ZnAl2GeN4 (I-42m), temperature: 300
functional: Boltzmann equation in r2SCAN
average lattice thermal conductivity at 300 K from the Boltzmann transport equation with r2SCAN: 79.05 W m⁻¹ K⁻¹
r2SCAN phonon thermal conductivity κ_ph in the direction of poorest heat conduction at 300 K: 73.56 W m⁻¹ K⁻¹
κ_L,max/κ_L,min (r2SCAN, 300 K): 1.1
mean fractional phonon linewidth ⟨Γ/ω⟩ at T = 300 K from r²SCAN: 0.4 %
off-diagonal share of the lattice thermal conductivity at 300 K from r2SCAN Boltzmann transport: 0.23 %

Cs2AgIn2GaTe6 (C2/c), temperature: 300
functional: Boltzmann equation in r2SCAN
average lattice thermal conductivity at 300 K from the Boltzmann transport equation with r2SCAN: 0.34 W m⁻¹ K⁻¹
lowest principal lattice thermal conductivity at 300 K from the phonon Boltzmann equation with r2SCAN force constants: 0.21 W m⁻¹ K⁻¹
ratio of maximum to minimum directional lattice thermal conductivity at 300 K from the Boltzmann transport equation with the r2SCAN functional: 1.86
mean fractional phonon linewidth ⟨Γ/ω⟩ at T = 300 K from r²SCAN: 3.5 %
r2SCAN coherence fraction κ_C/(κ_P + κ_C) at 300 K: 36 %

Al1 O4 Sb1 (I41md), temperature: 300
functional: Boltzmann equation in r2SCAN
average lattice thermal conductivity at 300 K from the Boltzmann transport equation with r2SCAN: 28.57 W m⁻¹ K⁻¹
r2SCAN phonon thermal conductivity κ_ph in the direction of poorest heat conduction at 300 K: 27.2 W m⁻¹ K⁻¹
ratio of maximum to minimum directional lattice thermal conductivity at 300 K from the Boltzmann transport equation with the r2SCAN functional: 1.15
mean fractional phonon linewidth at T = 300 K from r²SCAN Boltzmann transport calculations: 0.74 %
off-diagonal share of the lattice thermal conductivity at 300 K from r2SCAN Boltzmann transport: 1.82 %

ordered Mg0.5Cd0.5S (P3m1), temperature: 300
functional: Boltzmann equation in r2SCAN+rVV10
average lattice thermal conductivity at 300 K from the Boltzmann transport equation with r2SCAN: 8.25 W m⁻¹ K⁻¹
κ_lat along the lowest-conductivity axis (T = 300 K, r2SCAN+rVV10): 3.13 W m⁻¹ K⁻¹
lattice thermal conductivity anisotropy κ_max/κ_min at 300 K (dispersion-corrected r2SCAN): 3.5
mean relative phonon linewidth at 300 K (dispersion-corrected r2SCAN): 1.1 %
off-diagonal share of the lattice thermal conductivity at 300 K from r2SCAN Boltzmann transport: 1.67 %

Ca1 P2 Sn1 Zn1 (P63mc), temperature: 300
functional: Boltzmann equation in r2SCAN+rVV10
average lattice thermal conductivity at 300 K from the Boltzmann transport equation with r2SCAN: 6.24 W m⁻¹ K⁻¹
κ_lat along the lowest-conductivity axis (T = 300 K, r2SCAN+rVV10): 3.73 W m⁻¹ K⁻¹
lattice thermal conductivity anisotropy κ_max/κ_min at 300 K (dispersion-corrected r2SCAN): 2
mean relative phonon linewidth at 300 K (dispersion-corrected r2SCAN): 1.5 %
off-diagonal share of the lattice thermal conductivity at 300 K from r2SCAN Boltzmann transport: 1.27 %

Ge3SiO8 (Cmmm), temperature: 300
functional: Boltzmann equation in r2SCAN
average lattice thermal conductivity at 300 K from the Boltzmann transport equation with r2SCAN: 39.39 W m⁻¹ K⁻¹
r2SCAN phonon thermal conductivity κ_ph in the direction of poorest heat conduction at 300 K: 33.6 W m⁻¹ K⁻¹
ratio of maximum to minimum directional lattice thermal conductivity at 300 K from the Boltzmann transport equation with the r2SCAN functional: 1.42
mean fractional phonon linewidth at T = 300 K from r²SCAN Boltzmann transport calculations: 0.78 %
off-diagonal share of the lattice thermal conductivity at 300 K from r2SCAN Boltzmann transport: 1.21 %

tetragonal TlInSe2 (I4/mcm), temperature: 300
functional: Boltzmann equation in r2SCAN+rVV10
average lattice thermal conductivity at 300 K from the Boltzmann transport equation with r2SCAN: 0.75 W m⁻¹ K⁻¹
lowest principal lattice thermal conductivity at 300 K from the phonon Boltzmann equation with r2SCAN force constants: 0.38 W m⁻¹ K⁻¹
ratio of maximum to minimum directional lattice thermal conductivity at 300 K from the Boltzmann transport equation with the r2SCAN functional: 3.96
mean fractional phonon linewidth at T = 300 K from r²SCAN Boltzmann transport calculations: 6.12 %
off-diagonal share of the lattice thermal conductivity at 300 K from r2SCAN Boltzmann transport: 11.63 %

Cu1 Hf1 Se3 Tl1 (Cmcm), temperature: 300
functional: Boltzmann equation in r2SCAN+rVV10
average lattice thermal conductivity at 300 K from the Boltzmann transport equation with r2SCAN: 1.20 W m⁻¹ K⁻¹
lowest principal lattice thermal conductivity at 300 K from the phonon Boltzmann equation with r2SCAN force constants: 0.53 W m⁻¹ K⁻¹
ratio of maximum to minimum directional lattice thermal conductivity at 300 K from the Boltzmann transport equation with the r2SCAN functional: 3.41
mean fractional phonon linewidth at T = 300 K from r²SCAN Boltzmann transport calculations: 3.53 %
off-diagonal share of the lattice thermal conductivity at 300 K from r2SCAN Boltzmann transport: 11.50 %

Pb2SeS (R-3m), temperature: 300
functional: Boltzmann equation in r2SCAN+rVV10
average lattice thermal conductivity at 300 K from the Boltzmann transport equation with r2SCAN: 1.37 W m⁻¹ K⁻¹
lowest principal lattice thermal conductivity at 300 K from the phonon Boltzmann equation with r2SCAN force constants: 1.34 W m⁻¹ K⁻¹
ratio of maximum to minimum directional lattice thermal conductivity at 300 K from the Boltzmann transport equation with the r2SCAN functional: 1.05
mean fractional phonon linewidth at T = 300 K from r²SCAN Boltzmann transport calculations: 7.63 %
off-diagonal share of the lattice thermal conductivity at 300 K from r2SCAN Boltzmann transport: 17.67 %

Ag2 Si1 Te4 Zn1 (I-42m), temperature: 300
functional: Boltzmann equation in r2SCAN
average lattice thermal conductivity at 300 K from the Boltzmann transport equation with r2SCAN: 1.41 W m⁻¹ K⁻¹
lowest principal lattice thermal conductivity at 300 K from the phonon Boltzmann equation with r2SCAN force constants: 1.08 W m⁻¹ K⁻¹
ratio of maximum to minimum directional lattice thermal conductivity at 300 K from the Boltzmann transport equation with the r2SCAN functional: 1.46
mean fractional phonon linewidth at T = 300 K from r²SCAN Boltzmann transport calculations: 3.83 %
off-diagonal share of the lattice thermal conductivity at 300 K from r2SCAN Boltzmann transport: 7.42 %

Ga4 P4 S1 Zn1 (R3m), temperature: 300, grain: 20
functional: Boltzmann equation in r2SCAN
average lattice thermal conductivity at 300 K from the Boltzmann transport equation with r2SCAN: 34.84 W m⁻¹ K⁻¹
lowest principal lattice thermal conductivity at 300 K from the phonon Boltzmann equation with r2SCAN force constants: 30.97 W m⁻¹ K⁻¹
ratio of maximum to minimum directional lattice thermal conductivity at 300 K from the Boltzmann transport equation with the r2SCAN functional: 1.19
mean fractional phonon linewidth at T = 300 K from r²SCAN Boltzmann transport calculations: 0.85 %
off-diagonal share of the lattice thermal conductivity at 300 K from r2SCAN Boltzmann transport: 0.43 %
average lattice thermal conductivity at 300 K for a grain size of 20 nm (r2SCAN): 4.69 W m⁻¹ K⁻¹

Ba1 Ga2 Ge15 In6 Sr3 (R3), temperature: 300
functional: Boltzmann equation in r2SCAN
average lattice thermal conductivity at 300 K from the Boltzmann transport equation with r2SCAN: 0.40 W m⁻¹ K⁻¹
lowest principal lattice thermal conductivity at 300 K from the phonon Boltzmann equation with r2SCAN force constants: 0.40 W m⁻¹ K⁻¹
ratio of maximum to minimum directional lattice thermal conductivity at 300 K from the Boltzmann transport equation with the r2SCAN functional: 1.01
mean fractional phonon linewidth at T = 300 K from r²SCAN Boltzmann transport calculations: 3.88 %
off-diagonal share of the lattice thermal conductivity at 300 K from r2SCAN Boltzmann transport: 50.33 %

As2 Cu1 Li1 (Pna21), temperature: 300
functional: Boltzmann equation in r2SCAN
average lattice thermal conductivity at 300 K from the Boltzmann transport equation with r2SCAN: 3.63 W m⁻¹ K⁻¹
lowest principal lattice thermal conductivity at 300 K from the phonon Boltzmann equation with r2SCAN force constants: 3.30 W m⁻¹ K⁻¹
ratio of maximum to minimum directional lattice thermal conductivity at 300 K from the Boltzmann transport equation with the r2SCAN functional: 1.21
mean fractional phonon linewidth at T = 300 K from r²SCAN Boltzmann transport calculations: 3.43 %
off-diagonal share of the lattice thermal conductivity at 300 K from r2SCAN Boltzmann transport: 4.66 %

Mg11HgAs8 (I41), temperature: 300
functional: Boltzmann equation in r2SCAN+rVV10
average lattice thermal conductivity at 300 K from the Boltzmann transport equation with r2SCAN: 0.99 W m⁻¹ K⁻¹
lowest principal lattice thermal conductivity at 300 K from the phonon Boltzmann equation with r2SCAN force constants: 0.91 W m⁻¹ K⁻¹
ratio of maximum to minimum directional lattice thermal conductivity at 300 K from the Boltzmann transport equation with the r2SCAN functional: 1.14
mean relative phonon linewidth at 300 K (dispersion-corrected r2SCAN): 2.1 %
relative coherence contribution to the lattice thermal conductivity at 300 K (dispersion-corrected r2SCAN): 34 %

Al6Sb4Te3 (Imm2), temperature: 300
functional: Boltzmann equation in r2SCAN+rVV10
average lattice thermal conductivity at 300 K from the Boltzmann transport equation with r2SCAN: 5.27 W m⁻¹ K⁻¹
κ_lat along the lowest-conductivity axis (T = 300 K, r2SCAN+rVV10): 2.19 W m⁻¹ K⁻¹
lattice thermal conductivity anisotropy κ_max/κ_min at 300 K (dispersion-corrected r2SCAN): 4.6
mean relative phonon linewidth at 300 K (dispersion-corrected r2SCAN): 0.5 %
off-diagonal share of the lattice thermal conductivity at 300 K from r2SCAN Boltzmann transport: 2.01 %

S2 Te1 Y2 (Immm), temperature: 300
functional: Boltzmann equation in r2SCAN+rVV10
average lattice thermal conductivity at 300 K from the Boltzmann transport equation with r2SCAN: 4.79 W m⁻¹ K⁻¹
lowest principal lattice thermal conductivity at 300 K from the phonon Boltzmann equation with r2SCAN force constants: 3.45 W m⁻¹ K⁻¹
ratio of maximum to minimum directional lattice thermal conductivity at 300 K from the Boltzmann transport equation with the r2SCAN functional: 1.61
mean relative phonon linewidth at 300 K (dispersion-corrected r2SCAN): 6.5 %
off-diagonal share of the lattice thermal conductivity at 300 K from r2SCAN Boltzmann transport: 2.32 %